Si(111), with one Br on each top Si atom, etch step (*Si)3SiBr + HF(g) → (*Si)3SiF + HBr(g) (HF replacing Br), 1.15 nm² cell
functional: RPBE//r2SCAN+rVV10
remark: not checked against measurements
adsorption energy E_ads before reaction (negative = exothermic): -0.01 eV
ΔE_rxn with reactants and products at infinite separation: -0.50 eV
relative energy of the adsorbed product state (separated reactants = 0): -0.50 eV
desorption energy of the gas-phase product: 0.00 eV